DFT results

Compound & Space group & Case & Theory & Remark & Result \\
\hline
Ti$_3$Ir$_2$Si$_3$ & Cmcm, orthorhombic & Ru$_{Ir}$ defect, 1 in every 12 substituted & GGA-PBEsol & - & density of states within about 0.4 eV of the Fermi energy 0.664 states/eV per atom \\
RbAmCO$_5$ & P6$_3$/mmc, hexagonal & neutral Vac$_{C}$ defect, simulation box of 48 atoms & HSE & doubtful & density of states within about 0.4 eV of the Fermi energy 0.091 states/eV per atom; spin polarisation in the vicinity of the Fermi level 70.50 % \\